Relaxed structures from a DFT study of Mn substituting for Ru at the coincidence interface of RuAl(110) with O-terminated α-quartz SiO2(0001)

They can include metastable forms and reference structures, such as a clean host or a free molecule. Learned potentials proposed many of the starting structures, and made any amorphous part.

A periodic cell (Al66MnO72Ru65Si30, net moment 4.3 μB), relaxed in r2SCAN with the first 38 atoms held:
234
Lattice="0 8.4365 0 -14.9137 0 0 -0.4803 -0.4658 24.4985" pbc="T T T"
Si -7.204 1.386 21.048
Si -12.244 1.448 21.085
Si -4.684 5.603 21.059
Si -9.737 5.685 21.062
Si -2.287 1.564 21.209
Si -14.626 5.866 21.15
O -5.94 1.934 21.897
O -3.353 5.96 21.913
O -13.342 0.714 22.037
O -10.944 1.733 22.004
O -10.786 4.905 22.041
O -5.75 5.009 22.131
O -13.321 6.007 22.081
O -8.534 6.11 22.073
O -8.107 0.61 22.187
O -1.005 1.626 22.215
O -3.445 1.168 22.319
O -0.766 5.387 22.341
Al -2.356 5.418 23.339
Al -5.171 1.172 23.378
Al -14.395 1.254 23.397
Ru -10.044 3.383 23.498
Ru -6.549 3.363 23.513
Al -11.093 0.989 23.643
Al -8.234 5.227 23.639
Al -11.251 5.661 23.627
Ru -9.485 7.542 23.556
Ru -12.856 7.611 23.581
Ru -3.693 7.573 23.608
Al -8.305 1.555 23.715
Ru -0.801 3.388 23.709
Al -14.129 5.356 23.68
Ru -6.838 7.683 23.672
Al -2.236 1.227 23.808
Ru -3.743 3.349 23.796
Al -5.337 5.646 23.759
Ru -0.823 7.485 23.801
Ru -12.723 3.238 23.884
Ru -6.239 1.714 1.102
Ru -12.243 1.819 1.056
Ru -3.238 5.91 1.11
Ru -9.242 5.957 1.145
Ru -0.338 6.01 1.147
Ru -9.259 1.723 1.185
Ru -0.241 1.7 1.197
Ru -3.336 1.762 1.183
Al -7.765 3.841 1.163
Al -4.842 3.869 1.241
Ru -12.212 5.906 1.169
Ru -6.301 5.965 1.181
Al -10.736 8.047 1.156
Al -4.755 8.052 1.197
Al -1.734 3.82 1.293
Al -13.83 3.89 1.331
Al -10.619 3.867 1.318
Al -13.64 8.059 1.258
Al -7.78 8.065 1.259
Al -1.858 8.106 1.273
Al -13.679 1.726 3.335
Al -10.743 1.74 3.328
Al -7.736 1.715 3.298
Al -4.806 1.742 3.305
Al -1.781 1.727 3.298
Ru -12.223 3.839 3.331
Ru -9.21 3.826 3.345
Ru -3.284 3.836 3.303
Ru -6.284 3.852 3.283
Al -10.712 5.934 3.332
Al -4.752 5.947 3.274
Al -13.709 5.954 3.322
Al -7.785 5.965 3.321
Al -1.793 5.957 3.31
Ru -12.192 8.051 3.309
Ru -9.262 8.062 3.313
Ru -6.256 8.052 3.312
Ru -3.297 8.067 3.302
Ru -0.279 8.058 3.297
Ru -0.298 3.839 3.375
Ru -6.255 1.738 5.425
Ru -3.279 1.743 5.396
Ru -0.279 1.735 5.43
Al -13.662 3.84 5.446
Al -10.775 3.826 5.411
Al -7.697 3.84 5.407
Al -1.811 3.847 5.423
Al -4.777 3.854 5.372
Ru -6.253 5.963 5.408
Ru -3.272 5.965 5.402
Ru -0.293 5.952 5.422
Al -13.731 8.05 5.394
Al -10.685 8.049 5.433
Al -7.782 8.06 5.411
Al -4.749 8.072 5.404
Al -1.764 8.072 5.371
Ru -12.217 1.689 5.488
Ru -9.24 1.741 5.478
Ru -9.238 5.913 5.498
Ru -12.205 5.964 5.486
Al -7.71 1.71 7.542
Al -4.733 1.766 7.545
Al -1.798 1.763 7.488
Ru -9.219 3.792 7.527
Ru -0.287 3.845 7.495
Ru -3.324 3.872 7.491
Al -13.747 5.915 7.522
Al -7.722 5.999 7.531
Al -4.743 5.989 7.493
Al -1.768 5.97 7.535
Ru -6.241 8.09 7.471
Ru -3.193 8.087 7.47
Al -10.748 1.709 7.602
Al -13.708 1.76 7.562
Ru -6.263 3.859 7.561
Al -10.702 5.92 7.613
Ru -12.23 8.021 7.585
Ru -0.249 8.073 7.568
Ru -12.148 3.814 7.691
Ru -9.292 8.043 7.697
Al -1.823 3.94 9.439
Al -4.692 8.211 9.394
Al -13.91 3.862 9.601
Ru -7.869 4.014 9.57
Al -7.51 8.134 9.56
Ru -9.194 1.656 9.735
Ru -0.352 1.745 9.676
Ru -6.241 1.839 9.748
Al -4.726 3.862 9.659
Ru -12.321 5.889 9.672
Ru -6.185 5.995 9.665
Ru -3.287 6.028 9.694
Ru -13.609 8.086 9.677
Ru -10.988 8.126 9.727
Al -1.761 8.055 9.661
Ru -3.167 1.782 9.785
Ru -10.443 3.925 9.77
Ru -0.286 5.978 9.777
Ru -12.267 1.824 9.888
Ru -9.145 6.187 9.952
Ru -12.263 3.65 11.507
Al -4.699 6.677 11.493
Al -7.673 2.615 11.59
Al -10.896 5.852 11.628
Al -4.749 1.47 11.719
Al -1.527 2.549 11.715
Al -1.934 5.646 11.716
Al -14.063 1.152 11.799
Al -7.408 5.723 11.758
Mn -8.889 8.108 11.771
Al -10.489 1.918 11.93
Al -13.659 6.314 11.889
O -2.313 3.958 12.644
O -5.021 8.145 12.616
O -7.341 4.24 12.797
O -14.488 8.028 12.782
O -13.56 4.718 12.884
O -11.871 6.682 12.949
O -10.371 0.394 12.978
O -14.923 2.407 12.983
O -9.005 2.513 12.957
O -4.496 2.47 13.133
O -1.823 6.645 13.138
O -7.369 7.02 13.058
Si -3.503 3.551 13.745
Si -0.849 7.702 13.812
Si -6.167 7.85 13.779
Si -14.097 3.545 13.873
Si -8.406 3.69 13.909
Si -11.228 7.825 13.916
O -1.721 0.562 14.297
O -4.306 4.869 14.261
O -6.845 0.758 14.355
O -9.534 4.733 14.384
O -12.372 0.235 14.665
O -12.944 2.792 14.768
O -15.042 4.362 14.899
O -2.727 2.917 15.014
O -10.231 7.148 15.012
O -5.383 7.105 14.984
O -15.071 7.065 15.127
O -7.61 3.113 15.181
Si -2.146 1.517 15.546
Si -12.367 1.538 15.627
Si -9.678 5.769 15.644
Si -4.652 5.778 15.565
Si -7.126 1.65 15.682
Si -14.737 5.658 15.822
O -10.848 1.78 16.152
O -13.183 5.713 16.242
O -8.217 5.927 16.303
O -0.83 1.855 16.403
O -3.274 6.072 16.367
O -3.265 0.849 16.512
O -5.76 1.78 16.508
O -8.325 1.03 16.568
O -5.709 5.106 16.594
O -10.694 5.183 16.754
O -13.28 1.191 16.909
O -0.745 5.496 17.12
Si -9.759 1.311 17.276
Si -4.578 1.149 17.409
Si -12.144 5.418 17.438
Si -7.111 5.384 17.365
Si -14.743 1.371 17.56
Si -2.284 5.601 17.564
O -5.046 -0.257 18.035
O -10.176 -0.072 18.004
O -7.556 4.004 18.076
O -2.692 4.136 18.084
O -0.372 -0.015 18.178
O -12.612 4.092 18.232
O -9.652 2.49 18.375
O -6.975 6.517 18.506
O -12.102 6.66 18.468
O -4.298 2.174 18.625
O -14.668 2.492 18.719
O -2.294 6.673 18.777
Si -8.625 3.455 19.169
Si -6.026 7.621 19.195
Si -11.122 7.743 19.167
Si -3.541 3.442 19.258
Si -13.636 3.554 19.366
Si -1.269 7.778 19.355
O -6.889 0.389 19.816
O -11.985 0.51 19.796
O -9.378 4.715 19.819
O -4.553 4.531 19.855
O -14.499 4.761 19.992
O -2.183 0.456 20.064
O -7.933 2.649 20.367
O -10.293 7.036 20.354
O -5.177 6.983 20.392
O -2.584 2.968 20.483
O -15.174 7.209 20.474
O -12.814 2.862 20.556

A periodic cell (Al66MnO72Ru65Si30, net moment 4.5 μB), relaxed in r2SCAN with the first 38 atoms held:
234
Lattice="0 8.4365 0 -14.9137 0 0 -0.4803 -0.4658 24.4985" pbc="T T T"
Si -7.204 1.386 21.048
Si -12.244 1.448 21.085
Si -4.684 5.603 21.059
Si -9.737 5.685 21.062
Si -2.287 1.564 21.209
Si -14.626 5.866 21.15
O -5.94 1.934 21.897
O -3.353 5.96 21.913
O -13.342 0.714 22.037
O -10.944 1.733 22.004
O -10.786 4.905 22.041
O -5.75 5.009 22.131
O -13.321 6.007 22.081
O -8.534 6.11 22.073
O -8.107 0.61 22.187
O -1.005 1.626 22.215
O -3.445 1.168 22.319
O -0.766 5.387 22.341
Al -2.356 5.418 23.339
Al -5.171 1.172 23.378
Al -14.395 1.254 23.397
Ru -10.044 3.383 23.498
Ru -6.549 3.363 23.513
Al -11.093 0.989 23.643
Al -8.234 5.227 23.639
Al -11.251 5.661 23.627
Ru -9.485 7.542 23.556
Ru -12.856 7.611 23.581
Ru -3.693 7.573 23.608
Al -8.305 1.555 23.715
Ru -0.801 3.388 23.709
Al -14.129 5.356 23.68
Ru -6.838 7.683 23.672
Al -2.236 1.227 23.808
Ru -3.743 3.349 23.796
Al -5.337 5.646 23.759
Ru -0.823 7.485 23.801
Ru -12.723 3.238 23.884
Ru -6.244 1.715 1.103
Ru -12.247 1.819 1.056
Ru -3.242 5.907 1.11
Ru -9.247 5.955 1.141
Ru -0.344 6.007 1.145
Ru -9.262 1.724 1.185
Ru -0.247 1.697 1.197
Ru -3.341 1.761 1.183
Al -7.769 3.841 1.164
Al -4.849 3.867 1.246
Ru -12.218 5.902 1.168
Ru -6.304 5.964 1.179
Al -10.742 8.047 1.157
Al -4.76 8.052 1.198
Al -1.739 3.817 1.296
Al -13.835 3.887 1.336
Al -10.624 3.865 1.321
Al -13.648 8.057 1.256
Al -7.781 8.064 1.256
Al -1.865 8.103 1.274
Al -13.689 1.725 3.327
Al -10.761 1.736 3.321
Al -7.738 1.714 3.293
Al -4.818 1.741 3.304
Al -1.788 1.722 3.298
Ru -12.229 3.84 3.341
Ru -3.293 3.831 3.306
Ru -6.3 3.854 3.293
Al -13.725 5.95 3.321
Al -10.727 5.938 3.32
Al -4.755 5.942 3.27
Al -7.793 5.964 3.309
Al -1.8 5.953 3.31
Ru -12.209 8.048 3.302
Ru -6.262 8.049 3.316
Ru -9.266 8.065 3.306
Ru -3.308 8.064 3.307
Ru -0.292 8.053 3.297
Ru -9.219 3.822 3.353
Ru -0.307 3.834 3.382
Ru -6.271 1.735 5.428
Ru -3.295 1.731 5.389
Ru -0.281 1.727 5.428
Al -10.778 3.825 5.44
Al -7.727 3.839 5.442
Al -4.788 3.846 5.38
Al -1.829 3.836 5.429
Ru -0.312 5.941 5.434
Ru -6.264 5.953 5.396
Ru -3.279 5.957 5.402
Al -13.755 8.038 5.391
Al -10.708 8.051 5.405
Al -7.785 8.059 5.406
Al -4.768 8.063 5.418
Al -1.777 8.065 5.378
Ru -12.241 1.689 5.482
Ru -9.253 1.745 5.461
Al -13.673 3.835 5.462
Ru -9.257 5.92 5.463
Ru -12.224 5.953 5.476
Al -1.81 1.747 7.45
Al -7.742 1.703 7.529
Al -4.738 1.739 7.529
Ru -0.313 3.829 7.5
Ru -3.352 3.858 7.503
Al -13.766 5.898 7.522
Al -7.728 5.98 7.481
Al -4.756 5.979 7.461
Ru -12.27 8.021 7.537
Ru -6.267 8.081 7.497
Ru -3.209 8.066 7.486
Al -10.793 1.715 7.562
Al -13.72 1.752 7.597
Ru -9.221 3.821 7.607
Ru -6.281 3.83 7.583
Al -10.741 5.918 7.571
Al -1.798 5.954 7.563
Ru -9.323 8.052 7.622
Ru -0.265 8.055 7.588
Ru -12.157 3.815 7.722
Al -1.854 3.968 9.449
Al -4.698 8.196 9.421
Ru -9.292 1.661 9.596
Al -13.946 3.783 9.585
Ru -9.143 6.043 9.609
Ru -6.206 5.954 9.593
Al -7.55 8.097 9.638
Ru -0.43 1.705 9.682
Ru -6.214 1.784 9.708
Al -4.741 3.829 9.686
Ru -7.803 3.899 9.682
Ru -12.354 5.808 9.715
Ru -10.961 8.044 9.698
Al -1.793 7.988 9.677
Ru -13.602 8.05 9.664
Ru -3.132 1.78 9.75
Ru -3.397 6.018 9.761
Ru -0.288 5.952 9.788
Ru -10.395 3.881 9.885
Ru -12.298 1.815 10.021
Al -7.801 1.916 11.512
Ru -9.201 7.925 11.482
Mn -12.266 3.828 11.565
Al -10.76 6.065 11.586
Al -4.87 6.731 11.606
Al -4.667 1.575 11.7
Al -1.478 2.605 11.73
Al -1.959 5.672 11.719
Al -14.085 1.111 11.767
Al -7.588 5.95 11.762
Al -10.469 1.752 11.878
Al -13.611 6.355 11.94
O -4.651 -0.023 12.652
O -2.258 3.995 12.659
O -7.61 4.562 12.813
O -14.473 8.012 12.8
O -8.953 2.426 12.867
O -13.538 4.661 12.889
O -11.95 6.673 12.93
O -6.274 6.694 12.882
O -14.911 2.392 12.965
O -10.429 0.409 13.093
O -4.539 2.673 13.054
O -1.81 6.648 13.147
Si -3.476 3.623 13.745
Si -8.425 3.656 13.809
Si -0.826 7.675 13.841
Si -5.715 7.914 13.808
Si -14.09 3.503 13.889
Si -11.235 7.742 13.947
O -1.67 0.539 14.343
O -6.811 0.554 14.297
O -4.183 4.961 14.314
O -9.66 4.432 14.528
O -12.906 2.686 14.676
O -12.362 0.102 14.788
O -14.995 4.309 14.949
O -2.734 2.879 14.973
O -7.476 3.015 14.964
O -10.232 6.968 14.962
O -15.042 7.003 15.137
O -4.973 7.317 15.108
Si -12.346 1.479 15.632
Si -2.124 1.516 15.56
Si -7.094 1.57 15.559
Si -9.679 5.613 15.646
Si -4.482 5.86 15.628
Si -14.665 5.619 15.851
O -10.84 1.768 16.152
O -13.096 5.671 16.217
O -8.178 5.83 16.212
O -5.74 1.694 16.418
O -0.815 1.892 16.413
O -3.102 6.042 16.44
O -8.316 1.023 16.467
O -3.218 0.861 16.552
O -5.63 5.224 16.579
O -13.273 1.237 16.925
O -10.63 5.166 16.874
Si -9.713 1.317 17.241
O -0.608 5.457 17.196
Si -7.066 5.41 17.321
Si -4.572 1.145 17.39
Si -12.106 5.42 17.47
Si -14.737 1.392 17.57
Si -2.149 5.553 17.641
O -10.13 -0.048 18.013
O -5.003 -0.245 18.072
O -7.471 4.04 18.084
O -2.6 4.092 18.126
O -0.363 -0.003 18.176
O -9.563 2.512 18.317
O -12.611 4.115 18.274
O -6.995 6.578 18.437
O -12.102 6.7 18.455
O -4.342 2.223 18.576
O -14.67 2.494 18.746
O -2.203 6.621 18.851
Si -8.568 3.48 19.149
Si -6.03 7.63 19.185
Si -11.1 7.764 19.157
Si -3.543 3.44 19.252
Si -13.641 3.559 19.387
Si -1.226 7.788 19.378
O -6.893 0.394 19.813
O -11.965 0.531 19.788
O -4.535 4.554 19.835
O -9.348 4.718 19.82
O -14.523 4.76 19.999
O -2.17 0.456 20.064
O -10.296 7.033 20.349
O -7.914 2.659 20.362
O -5.213 6.97 20.393
O -2.619 2.958 20.496
O -15.121 7.243 20.499
O -12.825 2.868 20.582

A periodic cell (Al66MnO72Ru65Si30, net moment 0.4 μB), relaxed in r2SCAN with the first 38 atoms held:
234
Lattice="0 8.4365 0 -14.9137 0 0 -0.4803 -0.4658 24.4985" pbc="T T T"
Si -7.204 1.386 21.048
Si -12.244 1.448 21.085
Si -4.684 5.603 21.059
Si -9.737 5.685 21.062
Si -2.287 1.564 21.209
Si -14.626 5.866 21.15
O -5.94 1.934 21.897
O -3.353 5.96 21.913
O -13.342 0.714 22.037
O -10.944 1.733 22.004
O -10.786 4.905 22.041
O -5.75 5.009 22.131
O -13.321 6.007 22.081
O -8.534 6.11 22.073
O -8.107 0.61 22.187
O -1.005 1.626 22.215
O -3.445 1.168 22.319
O -0.766 5.387 22.341
Al -2.356 5.418 23.339
Al -5.171 1.172 23.378
Al -14.395 1.254 23.397
Ru -10.044 3.383 23.498
Ru -6.549 3.363 23.513
Al -11.093 0.989 23.643
Al -8.234 5.227 23.639
Al -11.251 5.661 23.627
Ru -9.485 7.542 23.556
Ru -12.856 7.611 23.581
Ru -3.693 7.573 23.608
Al -8.305 1.555 23.715
Ru -0.801 3.388 23.709
Al -14.129 5.356 23.68
Ru -6.838 7.683 23.672
Al -2.236 1.227 23.808
Ru -3.743 3.349 23.796
Al -5.337 5.646 23.759
Ru -0.823 7.485 23.801
Ru -12.723 3.238 23.884
Ru -6.243 1.715 1.104
Ru -12.247 1.817 1.054
Ru -3.243 5.908 1.111
Ru -9.246 5.956 1.141
Ru -0.345 6.008 1.144
Ru -9.261 1.723 1.183
Ru -0.248 1.697 1.196
Ru -3.341 1.759 1.184
Al -7.768 3.841 1.165
Al -4.847 3.866 1.247
Ru -12.218 5.903 1.167
Ru -6.303 5.963 1.18
Al -10.741 8.047 1.154
Al -4.76 8.052 1.199
Al -1.742 3.817 1.293
Al -13.835 3.886 1.334
Al -10.623 3.865 1.319
Al -13.648 8.057 1.256
Al -7.779 8.064 1.257
Al -1.866 8.103 1.276
Al -13.69 1.724 3.322
Al -10.759 1.737 3.314
Al -7.735 1.713 3.291
Al -4.818 1.74 3.307
Al -1.792 1.721 3.298
Ru -12.23 3.839 3.337
Ru -3.291 3.831 3.308
Ru -6.298 3.852 3.296
Al -13.727 5.949 3.321
Al -10.724 5.934 3.317
Al -4.757 5.94 3.274
Al -7.791 5.963 3.31
Al -1.8 5.952 3.31
Ru -12.206 8.046 3.3
Ru -6.261 8.048 3.318
Ru -9.268 8.063 3.304
Ru -3.309 8.061 3.311
Ru -0.291 8.053 3.3
Ru -9.218 3.821 3.353
Ru -0.31 3.834 3.379
Ru -9.25 1.737 5.449
Ru -6.271 1.735 5.434
Ru -3.295 1.728 5.393
Ru -0.284 1.727 5.422
Al -10.771 3.823 5.435
Al -7.729 3.838 5.441
Al -4.781 3.845 5.379
Al -1.827 3.835 5.435
Ru -6.267 5.947 5.403
Ru -0.313 5.941 5.435
Ru -3.277 5.958 5.403
Al -13.75 8.039 5.394
Al -10.708 8.051 5.412
Al -7.783 8.055 5.41
Al -4.773 8.06 5.426
Al -1.777 8.065 5.383
Ru -12.238 1.687 5.466
Al -13.681 3.837 5.454
Ru -9.256 5.922 5.46
Ru -12.221 5.957 5.469
Al -10.774 1.722 7.543
Al -7.751 1.701 7.534
Al -4.738 1.729 7.537
Al -1.805 1.748 7.454
Ru -0.312 3.831 7.509
Ru -3.351 3.853 7.511
Al -13.759 5.905 7.524
Al -7.741 5.972 7.502
Al -4.751 5.982 7.458
Ru -12.27 8.026 7.545
Ru -6.279 8.074 7.509
Ru -3.208 8.067 7.493
Al -13.727 1.743 7.572
Ru -9.217 3.823 7.594
Ru -6.265 3.83 7.584
Al -10.735 5.908 7.575
Al -1.797 5.95 7.567
Ru -9.323 8.04 7.621
Ru -0.266 8.053 7.584
Ru -12.198 3.811 7.651
Al -4.697 8.191 9.426
Al -1.845 3.964 9.454
Ru -9.289 1.663 9.609
Al -13.921 3.805 9.613
Ru -6.192 5.961 9.6
Al -7.609 8.075 9.643
Ru -0.4 1.705 9.679
Ru -6.218 1.761 9.729
Al -4.733 3.819 9.699
Mn -10.514 3.85 9.745
Ru -7.743 3.875 9.653
Ru -12.315 5.815 9.691
Ru -9.175 5.979 9.675
Ru -13.603 8.036 9.682
Ru -10.975 8.029 9.716
Al -1.784 7.991 9.677
Ru -3.121 1.779 9.762
Ru -0.286 5.95 9.793
Ru -3.393 6.016 9.765
Ru -12.247 1.785 9.88
Al -7.817 1.819 11.532
Ru -12.251 3.619 11.516
Ru -9.287 7.873 11.5
Al -4.864 6.744 11.614
Al -4.655 1.574 11.712
Al -1.477 2.603 11.735
Al -1.954 5.668 11.726
Al -10.843 5.895 11.662
Al -7.565 5.932 11.748
Al -14.07 1.119 11.786
Al -10.473 1.842 11.941
Al -13.619 6.312 11.946
O -4.637 -0.022 12.666
O -2.261 3.998 12.661
O -7.599 4.582 12.838
O -14.481 8.028 12.805
O -8.916 2.416 12.892
O -13.571 4.676 12.88
O -11.991 6.672 12.946
O -6.284 6.718 12.875
O -14.931 2.389 12.973
O -10.47 0.413 13.063
O -4.537 2.675 13.063
O -1.814 6.658 13.143
Si -3.475 3.627 13.752
Si -8.403 3.661 13.825
Si -0.831 7.686 13.841
Si -5.715 7.922 13.813
Si -14.085 3.504 13.878
Si -11.259 7.747 13.938
O -1.685 0.543 14.345
O -6.806 0.571 14.296
O -4.186 4.968 14.313
O -9.65 4.43 14.533
O -12.928 2.697 14.713
O -12.368 0.111 14.797
O -15 4.314 14.936
O -10.234 6.972 14.935
O -2.736 2.886 14.985
O -7.459 3.029 14.987
O -15.053 7.008 15.138
O -4.985 7.318 15.115
Si -12.352 1.486 15.644
Si -2.122 1.521 15.565
Si -7.089 1.577 15.569
Si -9.683 5.622 15.639
Si -4.489 5.861 15.631
Si -14.673 5.619 15.842
O -10.841 1.771 16.155
O -13.105 5.678 16.216
O -8.186 5.846 16.214
O -5.736 1.689 16.43
O -0.807 1.89 16.411
O -3.112 6.044 16.446
O -8.317 1.026 16.467
O -3.213 0.866 16.563
O -5.639 5.222 16.578
O -13.267 1.229 16.945
O -10.638 5.179 16.864
Si -9.716 1.317 17.242
O -0.615 5.453 17.189
Si -7.074 5.414 17.319
Si -4.567 1.142 17.399
Si -12.114 5.424 17.465
Si -14.737 1.39 17.575
Si -2.153 5.55 17.64
O -10.132 -0.051 18.011
O -4.997 -0.25 18.078
O -7.479 4.043 18.079
O -2.604 4.088 18.125
O -0.368 -0.003 18.18
O -9.565 2.508 18.321
O -12.613 4.116 18.27
O -6.996 6.578 18.439
O -12.106 6.7 18.457
O -4.343 2.218 18.588
O -14.674 2.494 18.749
O -2.203 6.615 18.855
Si -8.57 3.479 19.149
Si -6.03 7.629 19.187
Si -11.101 7.763 19.156
Si -3.543 3.439 19.255
Si -13.641 3.559 19.385
Si -1.229 7.786 19.38
O -6.893 0.394 19.813
O -11.963 0.53 19.79
O -4.534 4.555 19.836
O -9.349 4.717 19.822
O -14.521 4.761 19.999
O -2.174 0.454 20.066
O -10.296 7.033 20.349
O -7.911 2.66 20.362
O -5.217 6.97 20.398
O -2.616 2.96 20.499
O -15.124 7.243 20.503
O -12.824 2.868 20.579

A periodic cell (Al66MnO72Ru65Si30, net moment 1.6 μB), relaxed in r2SCAN with the first 38 atoms held:
234
Lattice="0 8.4365 0 -14.9137 0 0 -0.4803 -0.4658 24.4985" pbc="T T T"
Si -7.204 1.386 21.048
Si -12.244 1.448 21.085
Si -4.684 5.603 21.059
Si -9.737 5.685 21.062
Si -2.287 1.564 21.209
Si -14.626 5.866 21.15
O -5.94 1.934 21.897
O -3.353 5.96 21.913
O -13.342 0.714 22.037
O -10.944 1.733 22.004
O -10.786 4.905 22.041
O -5.75 5.009 22.131
O -13.321 6.007 22.081
O -8.534 6.11 22.073
O -8.107 0.61 22.187
O -1.005 1.626 22.215
O -3.445 1.168 22.319
O -0.766 5.387 22.341
Al -2.356 5.418 23.339
Al -5.171 1.172 23.378
Al -14.395 1.254 23.397
Ru -10.044 3.383 23.498
Ru -6.549 3.363 23.513
Al -11.093 0.989 23.643
Al -8.234 5.227 23.639
Al -11.251 5.661 23.627
Ru -9.485 7.542 23.556
Ru -12.856 7.611 23.581
Ru -3.693 7.573 23.608
Al -8.305 1.555 23.715
Ru -0.801 3.388 23.709
Al -14.129 5.356 23.68
Ru -6.838 7.683 23.672
Al -2.236 1.227 23.808
Ru -3.743 3.349 23.796
Al -5.337 5.646 23.759
Ru -0.823 7.485 23.801
Ru -12.723 3.238 23.884
Ru -6.24 1.716 1.101
Ru -12.248 1.821 1.054
Ru -3.24 5.91 1.111
Ru -9.247 5.959 1.139
Ru -0.342 6.012 1.146
Ru -9.263 1.726 1.183
Ru -0.247 1.7 1.199
Ru -3.341 1.763 1.182
Al -7.77 3.843 1.163
Al -4.845 3.87 1.242
Ru -12.219 5.909 1.169
Ru -6.303 5.967 1.178
Al -10.743 8.049 1.156
Al -4.757 8.053 1.198
Al -1.736 3.821 1.295
Al -13.835 3.89 1.336
Al -10.628 3.869 1.316
Al -13.65 8.06 1.259
Al -7.782 8.067 1.258
Al -1.863 8.106 1.278
Al -13.689 1.73 3.332
Al -10.763 1.743 3.317
Al -7.738 1.721 3.289
Al -4.814 1.745 3.306
Al -1.792 1.727 3.301
Ru -12.233 3.845 3.339
Ru -9.226 3.827 3.345
Ru -3.287 3.837 3.303
Ru -6.292 3.856 3.282
Al -10.727 5.942 3.317
Al -4.752 5.946 3.268
Al -13.729 5.957 3.321
Al -7.794 5.967 3.302
Al -1.797 5.959 3.309
Ru -12.208 8.054 3.307
Ru -9.269 8.071 3.305
Ru -6.261 8.054 3.316
Ru -3.308 8.068 3.313
Ru -0.292 8.061 3.306
Ru -0.307 3.839 3.383
Ru -6.271 1.738 5.426
Ru -3.296 1.738 5.399
Ru -0.287 1.734 5.428
Al -10.781 3.838 5.431
Al -7.722 3.848 5.402
Al -1.821 3.842 5.436
Al -4.775 3.855 5.361
Ru -6.263 5.966 5.384
Ru -3.274 5.965 5.402
Ru -0.313 5.951 5.437
Al -13.749 8.051 5.407
Al -10.71 8.059 5.423
Al -7.791 8.068 5.414
Al -4.77 8.072 5.431
Al -1.781 8.074 5.393
Ru -12.233 1.701 5.487
Ru -9.253 1.746 5.452
Al -13.681 3.843 5.464
Ru -9.255 5.937 5.451
Ru -12.23 5.965 5.47
Al -7.751 1.723 7.535
Al -4.747 1.739 7.55
Al -1.81 1.753 7.466
Ru -9.227 3.841 7.517
Ru -6.243 3.845 7.5
Ru -0.307 3.841 7.519
Ru -3.34 3.863 7.503
Al -13.766 5.918 7.525
Al -7.735 5.979 7.474
Al -4.752 5.992 7.453
Ru -6.289 8.088 7.505
Ru -3.219 8.074 7.504
Al -10.761 1.73 7.582
Al -13.734 1.756 7.575
Al -10.754 5.935 7.552
Al -1.8 5.962 7.571
Ru -12.268 8.046 7.564
Ru -0.272 8.063 7.595
Ru -12.175 3.821 7.716
Ru -9.324 8.063 7.655
Al -4.727 8.205 9.439
Mn -7.711 3.924 9.468
Al -1.863 3.962 9.46
Al -13.944 3.817 9.644
Ru -9.191 5.972 9.606
Ru -6.211 5.979 9.585
Ru -9.234 1.711 9.674
Ru -0.409 1.713 9.68
Ru -6.267 1.8 9.739
Al -4.758 3.823 9.661
Ru -12.348 5.837 9.687
Ru -13.609 8.033 9.694
Al -1.799 8.002 9.688
Al -7.598 8.099 9.675
Ru -3.151 1.777 9.768
Ru -10.426 3.87 9.806
Ru -3.409 6.021 9.767
Ru -0.306 5.953 9.8
Ru -10.967 8.05 9.752
Ru -12.3 1.774 9.876
Ru -12.229 3.592 11.512
Ru -9.297 7.801 11.5
Al -7.748 2.432 11.569
Al -10.851 5.903 11.645
Al -4.944 6.681 11.606
Al -4.725 1.548 11.71
Al -1.506 2.575 11.733
Al -1.983 5.655 11.733
Al -7.59 5.845 11.701
Al -14.101 1.09 11.785
Al -10.467 1.775 11.929
Al -13.635 6.283 11.941
O -4.793 -0.101 12.624
O -7.571 4.221 12.572
O -2.293 3.968 12.661
O -14.501 8.002 12.808
O -13.579 4.628 12.855
O -10.485 0.349 13.043
O -8.994 2.342 12.981
O -14.95 2.359 12.981
O -12.006 6.622 12.972
O -6.397 6.573 12.958
O -4.543 2.597 13.101
O -1.832 6.625 13.163
Si -8.41 3.601 13.83
Si -3.49 3.584 13.762
Si -0.847 7.661 13.847
Si -5.813 7.837 13.82
Si -14.102 3.48 13.874
Si -11.285 7.722 13.944
O -6.863 0.515 14.326
O -1.706 0.518 14.346
O -4.219 4.918 14.322
O -9.536 4.561 14.455
O -12.938 2.692 14.717
O -12.391 0.11 14.783
O -15.006 4.31 14.925
O -2.732 2.871 14.999
O -7.438 3.025 14.984
O -10.257 7.007 14.984
O -15.059 7 15.147
O -5.008 7.28 15.101
Si -12.358 1.479 15.64
Si -2.119 1.502 15.569
Si -7.088 1.556 15.575
Si -9.657 5.669 15.648
Si -4.496 5.834 15.63
Si -14.674 5.606 15.84
O -10.841 1.766 16.14
O -13.104 5.664 16.207
O -8.174 5.887 16.25
O -5.723 1.673 16.413
O -0.791 1.868 16.397
O -3.112 6.028 16.43
O -8.318 1.053 16.491
O -3.201 0.852 16.581
O -5.639 5.207 16.596
O -10.632 5.131 16.819
O -13.255 1.22 16.954
Si -9.728 1.325 17.247
O -0.614 5.436 17.188
Si -7.066 5.412 17.345
Si -4.564 1.135 17.4
Si -12.1 5.405 17.445
Si -14.729 1.385 17.574
Si -2.154 5.544 17.633
O -10.13 -0.045 18.014
O -5.003 -0.255 18.075
O -7.495 4.031 18.073
O -2.61 4.086 18.125
O -0.362 -0.005 18.184
O -9.594 2.517 18.328
O -12.602 4.107 18.263
O -12.074 6.685 18.431
O -6.985 6.559 18.477
O -4.354 2.219 18.584
O -14.674 2.5 18.738
O -2.206 6.619 18.839
Si -8.583 3.475 19.151
Si -6.023 7.629 19.2
Si -11.099 7.759 19.155
Si -3.55 3.438 19.253
Si -13.637 3.56 19.378
Si -1.233 7.785 19.377
O -6.89 0.396 19.813
O -11.971 0.518 19.792
O -4.54 4.558 19.832
O -9.352 4.72 19.819
O -14.512 4.764 19.994
O -2.175 0.455 20.063
O -10.295 7.033 20.349
O -7.919 2.655 20.358
O -5.202 6.981 20.409
O -2.623 2.958 20.497
O -15.131 7.24 20.502
O -12.822 2.865 20.571
